First-principles data

formula, space group, functional, redness minus yellowness (a* − b*)
hafnium germanide Hf₅Ge₃, P6₃/mcm, r2SCAN, -6.5
lithium lanthanum selenide LiLa₃Se₄, Pm3̄m, r²SCAN+rVV10, -9.3